Simulation summary

1. Ba4Hf3O10 (I4/mmm), uniaxial strain ε = -2% along [001]: r²SCAN volume per atom 15.2 Å³/atom
2. InGeBi (Cm): r²SCAN volume per atom 27.0 Å³/atom